DFT results

ordered Hf0.5Zr0.5MoSi (Pmn2_1) was studied in r2SCAN meta-GGA, where its Zr–neighbour distance averaged over the 9 closest atoms equals 2.893 Å.